Computed values

[DD-PBE0 on HSE06 geometries] 4H-carborundum [#186], substitutional beryllium impurity at the silicon site adjacent to a substitutional nitrogen impurity at the carbon site (BeSi–NC), 4H polytype, charge 0, spin 1/2, on the hexagonal site of C and the hexagonal site of Si, about Cs symmetry, nucleus: C with 4 Si at 1.89 to 1.91 Å, 2.98 Å from the atom with the most spin, mean of 2 alike: A_iso(¹³C) = 9.66 MHz, b(¹³C) (where A∥ = a + 2b) = 6.41 MHz, Voronoi atomic spin population ρ = 0.057 electrons
[RPBE//rev-vdW-DF2] atomic H adsorbed on Al/Sc-terminated Al3Sc(111) precovered with 2.5 (MeCp) per nm², slab cell with a surface area of 2.03 nm² (remark: the same calculation in rev-vdW-DF2 missed its lab check on clean surfaces; the surface itself rearranges; may include a further rebuilding of the surface; the clean surface's cell may differ in width): ΔΔE_ads vs. clean surface (positive = weaker binding) = 0.07 eV
[HSE06] beta-Si3N4 [P63/m], C on N's site, 2c (on the threefold axis) N site, charge +1, C relaxed off the site: smallest eigenvalue of the on-site force-constant matrix of C = 15.3 eV/Å², on-site IFC of C (intermediate axis) = 30.0 eV/Å², on-site spring constant k_max of carbon in the direction of greatest stiffness = 30.0 eV/Å²
[RPBE + transition-state theory with r2SCAN vibrations] Mo adatom on MoSi2(110) (C11b, Mo/Si termination), unreconstructed surface (remark: the same calculation in r2SCAN missed its lab check on pure metals' adatoms; its lowest form is Mo on Si's site plus Si adatom; uses lower magnetic states in which it wasn't relaxed; this ideal face wouldn't be stable in equilibrium): log10 of the surface-defect hopping diffusivity in cm²/s at 300 °C, parallel to [-110] = -17.8